Computed values

Ca4Pd4ZnHg [C2/m] | PBEsol | formation energy per atom -0.7 eV/atom